r²SCAN+rVV10 run on borosilicate glass with a 4:15 molar ratio of boron to silicon (model composition Si30B8O72), reaction B-O + H2 → B-H + H-O of one molecule with one B-O bond, at the saddle point, site: 1.38 Å B–O bond selected for low product energy, B coordinated by 3 O, leaving O by 2 B, angle to the bond 130° (remark: the glass is a bond-switching model) finished: magnitude of the imaginary frequency with all other glass atoms fixed = 1315 1/cm, distance between the attacked B and the leaving O = 1.62 Å, d(B–H) between the attacked atom and the attacking atom from the molecule = 1.37 Å, distance d(H–H) between the molecule's attacking atom and the atom being transferred = 1.07 Å, interatomic distance between the departing O and the migrating H = 1.20 Å